Q: What does r²SCAN give for a (110)-oriented surface of V₂Sb₂₄O₄₁ (P222) (remark: perhaps lowered by a distortion)?
A: The surface formation energy is 0.4 J m-2.

Task: estimate the r²SCAN+D4 result for a (011̄5)-oriented surface of BiSb (R3m).
Answer: surface formation energy 0.4 J m-2

Q: What does r²SCAN+rVV10 give for a (112̄0)-oriented surface of AlSe (R3m)?
A: The surface formation energy is 0.9 J m-2.

Task: estimate the r²SCAN+rVV10 result for the (11-23) surface of La4SiO2 (R-3m).
Answer: surface formation energy 0.8 J m-2

Task: estimate the r²SCAN+rVV10 result for a (103)-oriented surface of CdCuAgSiTe₄ (I4̄) (remark: may be polar).
Answer: surface formation energy 0.5 J m-2

Q: What does r²SCAN give for a (110)-oriented surface of Zr₂Hf₂C₃ (C2/c)?
A: The surface formation energy is 2.6 J m-2.

Task: estimate the r²SCAN result for a (101)-oriented surface of GeO₂ (I4̄2d) (remark: may be polar).
Answer: surface formation energy 2.0 J m-2

Q: What does r²SCAN give for a (201̄)-oriented surface of Au₂La₅ (C2/c)?
A: The surface formation energy is 0.9 J m-2.

Task: estimate the r²SCAN+rVV10 result for the (21-31) surface of In3AsSe3 (R3m).
Answer: surface formation energy 0.4 J m-2

Task: estimate the PBEsol result for the (001) surface of LaRu2Si2 (I4/mmm).
Answer: surface formation energy 1.5 J m-2

Task: estimate the r²SCAN result for the (11-23) surface of W5N6 (P63/mcm).
Answer: surface formation energy 2.1 J m-2

Task: estimate the r²SCAN+rVV10 result for a (001)-oriented surface of In₃IrSc₄ (P4/mmm).
Answer: surface formation energy 1.6 J m-2

Task: estimate the r²SCAN+rVV10 result for a (311)-oriented surface of InNi₄Sc (F4̄3m) (no spin).
Answer: surface formation energy 2.2 J m-2

Q: What does r²SCAN give for the (101) surface of Sn3GeO5 (P21)?
A: The surface formation energy is 0.2 J m-2.

Q: What does r²SCAN give for a (001)-oriented surface of Zr₄YN₆ (Cmcm)?
A: The surface formation energy is 1.8 J m-2.

Task: estimate the r²SCAN+rVV10 result for a (111)-oriented surface of CdP₂ (Pna2₁) (remark: may be polar).
Answer: surface formation energy 0.8 J m-2

Task: estimate the r²SCAN result for a (112̄0)-oriented surface of Co₂Fe₇ (P3̄m1).
Answer: surface formation energy 2.6 J m-2

Q: What does r²SCAN give for a (001)-oriented surface of PtMg₂Si₂ (C2/m)?
A: The surface formation energy is 1.1 J m-2.

Q: What does r²SCAN give for a (130)-oriented surface of ZnLuRbSe₃ (Cmcm)?
A: The surface formation energy is 0.3 J m-2.

Task: estimate the r²SCAN result for the (210) surface of Ti4Ga5Al (P4/m).
Answer: surface formation energy 1.7 J m-2

Q: What does PBEsol give for a (001)-oriented surface of Sr₅Li₆ (Cmmm)?
A: The surface formation energy is 0.4 J m-2.

Task: estimate the PBEsol result for a (210)-oriented surface of AsHS₂ (Pna2₁).
Answer: surface formation energy 0.1 J m-2

Task: estimate the r²SCAN result for a (112̄0)-oriented surface of ordered Hf₀.₅Zr₀.₅ (P6̄m2).
Answer: surface formation energy 1.9 J m-2

Q: What does r²SCAN give for the (001) surface of Sr2GaNbO6 (I4/m)?
A: The surface formation energy is 1.3 J m-2.